## Zr$_{2}$ZnN (space group R$\bar{3}$m)
DFT (r2SCAN) results
real dielectric function ε$_{1}$(633 nm): 0.30
absorptive part ε$_{2}$ of the complex permittivity for 633 nm light: 25

## Y$_{2}$PtSi (space group Amm2)
DFT (r2SCAN) results
unscreened free-carrier plasma energy ħω_p: 2.85 eV
lowest unscreened intraband plasma energy over electric-field directions: 1.56 eV
lowest plasmon excitation energy: 14.54 eV
−ε$_{1}$/ε$_{2}$ at 633 nm: 0.00
solar absorptance α$_{s}$ (opaque): 47 %
visible light transmission (VLT) through a 10 nm film: 27 %

## La$_{5}$NiTe$_{2}$ (space group Pbam)
r2SCAN+rVV10 results
plasma frequency ω$_{p}$: 1.77 eV
Fermi-surface rms average of v$_{F}$: 1.99 ×10⁵ m/s
electrical resistivity times electron MFP: 33.3 ×10⁻¹⁶ Ω m²
lowest plasma frequency ω$_{p}$: 1.46 eV
maximum plasma energy ħω_p: 2.19 eV
ρ × λ (best axis): 23.5 ×10⁻¹⁶ Ω m²

## SrIr$_{3}$Si$_{2}$ (space group P6/mmm)
DFT (r2SCAN) results
optical absorption per unit volume of a small spherical particle in water between 400 and 700 nm: 23 μm²/μm³
optical absorption per unit volume of a small spherical particle in water between 700 and 1350 nm: 4.3 μm²/μm³

## Cs$_{3}$Sn$_{2}$I$_{2}$Br$_{5}$ (space group I4/mmm)
r2SCAN+rVV10 results
mean atoms-in-molecules (AIM) charge on Cs: 0.86 e
mean atoms-in-molecules (AIM) charge on Sn: 1.14 e
mean atoms-in-molecules (AIM) charge on I: -0.70 e
mean atoms-in-molecules (AIM) charge on Br: -0.69 e

## CsTlCo$_{2}$Br$_{8}$ (space group P$\bar{1}$)
r2SCAN+U+rVV10 results
electron DOS effective mass: 9.4 mₑ
effective density of states at the conduction band edge at 300 K: 7.2e+20 cm^-3
ΔE to next CB (same spin): 0.00 eV
hole mass: 4.1 mₑ
DOS effective mass m*$_{DOS}$ (holes): 6.3 mₑ
300 K effective density of valence-band states N$_{V}$: 4e+20 cm^-3

## C20H24As2Cl2O4S4 (space group P-1)
r2SCAN+rVV10 results
number of 4p electrons per arsenic atom in filled states: 2.3
occupied As 4p band center relative to the valence band maximum: -3.94 eV
number of 2p electrons per oxygen atom in filled states: 4.2
occupied O 2p band center relative to the valence band maximum: -4.95 eV
number of 3p electrons per sulfur atom in filled states: 4.1
occupied S 3p band center relative to the valence band maximum: -2.83 eV

## Zr6AuSb2 (space group P-62m)
DFT (r2SCAN) results
elastic tensor component C$_{11}$: 211 GPa
elastic tensor component C$_{12}$: 89.4 GPa
elastic tensor component C$_{13}$: 83.9 GPa
elastic tensor component C$_{33}$: 169 GPa
elastic tensor component C$_{44}$: 72.1 GPa

## Y$_{2}$NiAl$_{4}$Ge$_{2}$ (space group I4/mmm)
DFT (r2SCAN) results
bulk elastic modulus: 97 GPa

## RaPb$_{4}$Se$_{5}$ (space group Immm)
r2SCAN+rVV10 results
mean Bader atomic volume of radium: 30.5 Å³
mean Bader atomic volume of lead: 26.7 Å³
mean Bader atomic volume of selenium: 34.6 Å³

## MgCoO$_{3}$ (space group P$\bar{1}$)
r2SCAN+U shifted to the HSE06 gap results
absorption threshold for vertical transitions at α = 1 μm⁻¹: 2.82 eV
calculated absorption threshold measured from the band-gap energy: 0.01 eV
absorption threshold for vertical transitions at α = 10 μm⁻¹: 3.17 eV
linear absorption coefficient (direct transitions, 589 nm): 0.00 per μm
limiting efficiency of a 0.5-micrometre-thick solar cell based on the direct absorption spectrum: 6.5 %

## CaZnOSe (space group Pca2$_{1}$)
r2SCAN shifted to the HSE06 gap results
refractive index extrapolated to infinite wavelength: 2.18
electronic dielectric constant: 4.75
real refractive index (589 nm): 2.28
static electronic birefringence: 0.088
optical anisotropy Δn (589 nm): 0.110
constringence: 15

## BaZnIn (space group P6$_{3}$/mmc)
DFT (r2SCAN) results
unscreened free-carrier plasma energy ħω_p: 2.55 eV
lowest unscreened intraband plasma energy over electric-field directions: 2.35 eV
lowest plasmon excitation energy: 9.57 eV
−ε$_{1}$/ε$_{2}$ at 633 nm: 0.70
solar absorptance α$_{s}$ (opaque): 43 %
visible light transmission (VLT) through a 10 nm film: 45 %

## Rb2LiTlBr5 (space group Cmc21)
r2SCAN+rVV10 results
shortest Li–Br distance: 2.44 angstrom
shortest Tl–Br distance: 2.86 angstrom
shortest Rb–Br distance: 3.33 angstrom

## RbCdAsF6 (space group P312)
DFT (r2SCAN) results
shortest As–F distance: 2.06 angstrom
shortest Cd–F distance: 2.24 angstrom
shortest Rb–F distance: 2.84 angstrom

## Ta$_{5}$Pd (space group Cmmm)
DFT (r2SCAN) results
density of states at the Fermi energy including spin-orbit interaction: 0.87 per eV per atom